Calculated properties

Task: estimate the DD-RSH-CAM result for Zr-site Pd in ordered Hf0.5Zr0.5O2 (#65) (remark: a charge may not be stable).
Answer: zero-phonon energy for electron capture at a centre of charge -1 3.79 eV, reorganization energy for electron capture by the q = -1 defect 1.48 eV, average phonon energy for electron capture in charge state -1 76 meV, lower bound on the Huang–Rhys factor S for electron capture in charge state -1 19.5, classical electron capture barrier ΔEb (initial charge -1) 0.90 eV and emission maximum assuming radiative electron capture by a center of charge -1 2.31 eV